Calculations on tetragonal Hf2SnGeO8 in I-4m2, #119 with DFT-HSE06 (remark: doubtful: it includes the strain energy of another functional's geometry) yield a mixing energy relative to HfGeO4 and HfSnO4 in the I41/amd structure of 10.11 meV per atom.